Calculated properties

ωB97X-D3(BJ) gives the product complex of the vapor-phase ligand redistribution AlF3 + SiCl(CH3)3 → AlClF2 + SiF(CH3)3 (S = 0) a r_Si–F (bond formed during the reaction) of 1.72 Å and a MBO of the Si–F bond that forms in the reaction of 0.70.